Computed values

| Formula | Symmetry | Case | Functional | Remark | Substitution energy [eV] |
|---|---|---|---|---|---|
| 3R-CuInO2 | - | substitutional Ti impurity at the In site (TiIn), 1-in-7 replacement | GGA-PBEsol | doubtful: it includes the strain energy of another functional's geometry | -2.97 |
| Zn3InGaO6 | R3m | Sn substituting for In, 1 in 4 | revPBE+D3(BJ) | doubtful: it includes the strain energy of another functional's geometry | 0.68 |